Simulation summary

At the DFT-PBEsol level, Hf2NiAsP (P63/mmc) shows a density of states within about 0.2 eV of the Fermi level of 0.203 states/eV per atom, a shear modulus (Hill average) of 85.44 GPa, a Young's modulus (Hill average) of 219.4 GPa, an elastic constant C11 of 294.4 GPa, an elastic constant C12 of 123.9 GPa and an elastic constant C13 of 129.1 GPa.

At the DFT (r2SCAN) level, CaMg2Ir (Cmcm, no. 63) shows a density of states within about 0.2 eV of the Fermi level of 0.408 states/eV per atom.